With r2SCAN meta-GGA, we obtain for Sr2Pd6Ge [C2/m] a real permittivity ε′ at 633 nm of -3.8 and an imaginary part of the dielectric constant at a wavelength of 633 nm of 16.

With r2SCAN meta-GGA, we obtain for Li2PdF4 [P21/c] a cell volume per atom of 10.7 A^3/atom.